Simulation summary

With DFT (PBE), we obtain for W substituting for Ta (site 2 of 2) in LaYTa2O8 [P2] (1 in 4) a total magnetic moment per cell of 1 μ_B and a maximum site-projected spin moment of 0.321 μ_B.
Calculations on the neutral aluminum vacancy (site 1 of 2) in GaScAl₂O₆ [R3, rhombohedral] (periodic cell with 40 atoms) with DFT (PBE) yield a total magnetic moment per cell of 3.001 μ_B and a maximum site-projected spin moment of 0.328 μ_B.
With DFT (PBEsol), we obtain for a neutral Se vacancy (next to 3 Ag, 1 Ce and 2 Y) in Ag2CeYSe4 [C2/m] (32-atom cell) (remark: doubtful: the moment doesn't fit the electron count, so bands are partly filled on this k-mesh) a total magnetic moment per cell of 3.642 μ_B and a maximum site-projected spin moment of 0.927 μ_B.
With PBE+D3(BJ), we obtain for Bi substituting for Se (site 6 of 7) in W4SSe7 [Pm] (7.14% Bi) (remark: doubtful: the moment doesn't fit the electron count, so bands are partly filled on this k-mesh) a total magnetic moment per cell of 0.757 μ_B and a maximum site-projected spin moment of 0.104 μ_B.
With r²SCAN+rVV10, we obtain for indium incorporated on the molybdenum sublattice (next to 3 Se and 3 Te) in ordered MoSe₁.₅Te₀.₅ [P3m1, trigonal] (on 1 of 8 sublattice sites) (remark: doubtful: the moment doesn't fit the electron count, so bands are partly filled on this k-mesh) a total magnetic moment per cell of 0.873 μ_B and a maximum site-projected spin moment of 0.272 μ_B.
With DFT (PBE), we obtain for a neutral iodine self-interstitial in LiPbOI [C2/m, monoclinic] (periodic cell with 24 atoms) a total magnetic moment per cell of 1 μ_B and a maximum site-projected spin moment of 0.236 μ_B.
With DFT (PBEsol), we obtain for the neutral arsenic vacancy (next to 4 Ga) in Ga₂AlAs₃ [P3m1, trigonal] (periodic cell with 24 atoms) (remark: doubtful: the moment doesn't fit the electron count, so bands are partly filled on this k-mesh) a total magnetic moment per cell of 0.776 μ_B and a maximum site-projected spin moment of 0.059 μ_B.
Calculations on Fe substituting for W (next to 6 S) in a sheet of W2MoS4Se2 (25% Fe) with DFT (PBEsol) yield a total magnetic moment per cell of 2 μ_B and a maximum site-projected spin moment of 1.726 μ_B.
With DFT (PBEsol), we obtain for silver incorporated on the silicon sublattice (site 2 of 2) in ordered Ge₀.₂₅Si₀.₇₅O₂ [C2/m, monoclinic] (on 1 of 9 sublattice sites) a total magnetic moment per cell of 1 μ_B and a maximum site-projected spin moment of 0.357 μ_B.
With DFT (PBE), we obtain for mercury incorporated on the aluminum sublattice in chalcopyrite AgAlSe₂ (on 1 of 8 sublattice sites) (remark: doubtful) a total magnetic moment per cell of 0.417 μ_B and a maximum site-projected spin moment of 0.029 μ_B.
With DFT (PBE), we obtain for the neutral aluminum vacancy in ordered Sc₀.₂₅Al₀.₇₅N [Pm-3m, cubic] (periodic cell with 32 atoms) (remark: doubtful) a total magnetic moment per cell of 0.186 μ_B and a maximum site-projected spin moment of 0.031 μ_B.
Calculations on the neutral yttrium vacancy in LaYAl₂O₆ [R32, rhombohedral] (periodic cell with 40 atoms) with DFT-LDA yield a total magnetic moment per cell of 2.952 μ_B and a maximum site-projected spin moment of 0.329 μ_B.